| Crystal | Space group | System | Theory | Adsorption energy of intact H2 (r²SCAN) [eV] |
|---|---|---|---|---|
| Ge3Y (131) | Cmcm, #63 | - | DFT-r2SCAN | -0.21 |
| Zr5C4 | R-3m | (0001) surface | DFT-r2SCAN | -0.17 |
| NO4Sr3V (011) | P2_1/c, #14 | - | DFT-r2SCAN | -0.14 |
| Cu2GeNi2Zn3 (01-18) | R-3m, #166 | - | DFT-r2SCAN | -0.15 |
| AlLaSi (112) | I4_1md, #109 | - | DFT-r2SCAN | -0.15 |
| Rh2InAl | Fm-3m | (110) surface | DFT-r2SCAN | -0.60 |
| Mg2N2Sr (01-11) | P-3m1, #164 | - | DFT-r2SCAN | -0.06 |
| Th3Sb2Te | Immm | (130) surface | DFT-r2SCAN | -0.19 |